Crystal & System & Method & Remark & Electron affinity χ (two-surface average) [eV] \\
\hline
freestanding (112)-oriented tetragonal Hf$_{0.5}$Zr$_{0.5}$O$_2$ (P42/nmc) thin film with a thickness of 8 cation layers & Miller indices referred to a 3.6 × 3.6 × 5.2 Å cell, alternating Hf and Zr planes, 3 HF adsorbed per 37 Å² cell on each surface & one-shot HSE06 on r2SCAN+rVV10 orbitals and geometries & not checked against measurements; it may have no barrier to the lower form; sensitive to the arrangement of H; only metastable; the k-mesh can miss a band edge & 1.77 \\